shorted FeCAP made of (001)-oriented Pca21 Hf0.5Zr0.5O2 and Cu(111) electrodes, 8 cation planes thick, ordered alloy, fcc Cu strained to fit the film, abrupt single-domain model, polarization counted from cubic fluorite, polarized from bottom to top, with one O moved from the film's outermost layer into the electrode at the top interface, one per 79 Å², neutral cell, planes counted from the interface that the polarization points away from; r2SCAN+rVV10 (remark: not checked against measurements); defect-induced band shift in cation layer 7 with respect to the Fermi level -0.19 eV; defect-induced band shift in cation layer 8 with respect to the Fermi level -0.11 eV